Calculated properties

Compound; Space group; Functional; Result
trigonal ordered Cs₁.₅Rb₀.₅MoS₄; P-3m1; r²SCAN+rVV10 shifted to the HSE06 gap; "calculated energy difference ΔE (absorption onset minus band gap) 0.17 eV; photon energy hν at the 10 per micron onset of direct absorption 2.84 eV; direct absorption coefficient at 589 nm 0.00 per μm; maximum theoretical PV efficiency for a 0.5-micrometer-thick absorber (direct absorption only) 7.5 %"
Zr6CoNi; I4/mmm; r²SCAN; N(EF) 0.67 per eV per atom
rhombohedral LaBiO₃; R3c; r²SCAN shifted to the HSE06 gap; "zero-frequency electronic refractive index 2.22; optical permittivity ε_opt 4.93; refractive index n (λ = 589 nm) 2.30; long-wavelength birefringence 0.025; birefringence value (Δn) at λ = 589 nm 0.030; νd 21"
rhombohedral Y₃Pt₇Cu₂; R-3m; r²SCAN; heat of formation -0.9 eV per atom
rhombohedral MgGa₁₂Al₇; R-3; r²SCAN; "optical dielectric constant (real part, 633 nm) -50; imaginary part of the dielectric function at 633 nm 27"
monoclinic C₂H₈I₂N₄S₂; C2/c; r²SCAN; r²SCAN energy gap without spin-orbit interaction 2.48 eV
tetragonal SrPd₂GaAs; P4/nmm; r²SCAN; "average Bader charge of Sr 1.41 e; average Bader charge of Pd -0.61 e; average Bader charge of Ga 0.25 e; average Bader charge of As -0.45 e"
Mg2Ag5In3; C2/m; r²SCAN; "4d orbital population per Ag atom (occupied states) 9.8; Ag 4d-band center vs. EF (occupied states) -5.34 eV; 5s orbital population per In atom (occupied states) 1.4; In 5s-band center vs. EF (occupied states) -5.74 eV; 5p orbital population per In atom (occupied states) 2.7; In 5p-band center vs. EF (occupied states) -3.12 eV"